Task: estimate the Boltzmann equation in r2SCAN+rVV10 result for WBSe3 [No. 166].
Answer: share of the lattice thermal conductivity that is tunnelling between modes at 300 K by the Boltzmann equation in r2SCAN 0.13 %, mean width of the phonons, as a share of their frequency, at 300 K by the Boltzmann equation in r2SCAN 0.21 % and mean lattice thermal conductivity in r2SCAN with dispersion forces at 300 K 49.9 W/(m K)

Task: estimate the DFT-HSE06 result for HfCeO4 [No. 13].
Answer: magnetic moment 0.0 μB per atom

Q: What does r2SCANh give for V4Ta2O9 [No. 165]?
A: The computed band gap is 2.2 eV.

Task: estimate the DFT-r2SCAN result for the (211) surface of cubic ReO3 [Pm-3m].
Answer: surface energy 0.9 J/m²

Task: estimate the r2SCAN+rVV10 result for Ge3SiO8 [No. 65].
Answer: shear modulus 166 GPa and Young's modulus 414 GPa

Task: estimate the r2SCAN with spin-orbit coupling result for HgPtO2 [C2/m].
Answer: inversion energy by r2SCAN (negative if inverted) 1.77 eV

Q: What does DFT-r2SCAN give for V2Mn5Co2Ga3 [I4mm]?
A: The volume is 13 Å³ per atom.

Q: What does DFT-r2SCAN give for In6Au3Cs [No. 164]?
A: The magnetic moment is 0.0 μB per atom.

Task: estimate the r2SCAN+rVV10 result for the (010) surface of Hg2GeSe4 [Pc].
Answer: surface energy 0.3 J/m²

Task: estimate the r2SCAN+rVV10, from the Fermi surface result for Sm6Ni15Sb10 [P63/m].
Answer: mean plasma frequency 2.12 eV

Task: estimate the DFT-r2SCAN result for TlCuCd2Sb2Se2S4 [I-4].
Answer: formation energy -0.5 eV per atom

Task: estimate the DFT-r2SCAN result for Nb3Ba5O11 [No. 123].
Answer: density 6.43 g/cm³, energy above competing phases 8 meV/atom, cohesive energy 6.24 eV/atom and states at Fermi level 0.25 per eV per atom

Q: What does DFT-HSE06 give for MgK2GeO4 [No. 29]?
A: The computed band gap is 5.3 eV.

Task: estimate the r2SCAN+rVV10 result for AgK4Te3 [No. 140].
Answer: magnetic moment 0.0 μB per atom

Task: estimate the r2SCAN+rVV10 result for a NdTlO3(10-17) slab [No. 148] (remark: perhaps lowered by a distortion).
Answer: surface energy 1.0 J/m²

Q: What does DFT-r2SCAN give for TlFe2Te2 [Cmmm]?
A: The volume is 26 Å³ per atom.

Q: What does DFT-r2SCAN give for Ga3ZnKP4 [No. 156]?
A: The shear modulus is 41 GPa and the Young's modulus is 102 GPa.

Q: What does DFT-r2SCAN give for SnIn12Ag5 [No. 97]?
A: The bulk modulus is 55 GPa.

Q: What does DFT-r2SCAN give for tetragonal indium monotelluride?
A: The density is 6.04 g/cm³ and the cohesive energy is 2.72 eV/atom.
When it is measured, the density is 6.29 g/cm³ (tetragonal).

Q: What does DFT-HSE06 give for ThZrSe6 [Pm] (carriers: electrons)?
A: The electron mass in HSE06, in the lightest direction is 0.15 mₑ, the electron mass in HSE06, in the heaviest direction is 3.67 mₑ, the assured density-of-states mass of the electrons in HSE06 is 0.92 mₑ, the complexity factor of the electrons in HSE06 is 3.4, the assured complexity factor of the electrons in HSE06 is 3.4 and the least vertical distance from the electrons' band to the next, near its edge, in HSE06 is 0.26 eV.

Task: estimate the DFT-HSE06 result for B3 magnesium sulfide (temperature: 300).
Answer: lattice thermal conductivity in its best direction at 300 K by the Boltzmann equation in HSE06 42.27 W/(m K), mean lattice thermal conductivity with one isotope of each element at 300 K by the Boltzmann equation in HSE06 44.82 W/(m K), share of the heat-carrying phonons' scattering that is by four-phonon collisions at 300 K by the Boltzmann equation in HSE06 11.9 %, free path beyond which half of the heat is carried at 300 K by the Boltzmann equation in HSE06 64.6 nm, lattice thermal conductivity along a at 300 K by the Boltzmann equation in HSE06 42.27 W/(m K) and lattice thermal conductivity along b at 300 K by the Boltzmann equation in HSE06 42.27 W/(m K)

Task: estimate the r2SCAN+U result for Mn2Co2BaO8 [No. 12].
Answer: magnetic moment 0.0 μB per atom

Task: estimate the Boltzmann equation in r2SCAN result for SrRaGe [No. 62] (temperature: 300).
Answer: mean lattice thermal conductivity in r2SCAN at 300 K 0.87 W/(m K), lattice thermal conductivity in its worst direction at 300 K by the Boltzmann equation in r2SCAN 0.73 W/(m K), ratio of the best direction's lattice thermal conductivity to the worst's at 300 K by the Boltzmann equation in r2SCAN 1.32, mean width of the phonons, as a share of their frequency, at 300 K by the Boltzmann equation in r2SCAN 2.50 % and share of the lattice thermal conductivity that is tunnelling between modes at 300 K by the Boltzmann equation in r2SCAN 11.36 %

Q: What does DFT-HSE06 give for GaInCaO4 [No. 62]?
A: The computed least direct gap is 4.28 eV, the density is 6.03 g/cm³ and the energy above competing phases is 43 meV/atom.